When CaZrPb2O6 (F-43m, no. 216) is calculated with HSE, the V/N is 14.4 A^3/atom.